First-principles data

With LDA, we obtain for MgCd4O5 (space group Cm) (at 2.5 GPa) (remark: doubtful: the gap is so narrow that the bands may be crossed or inverted) a theoretical Eg (direct) of 0.084 eV.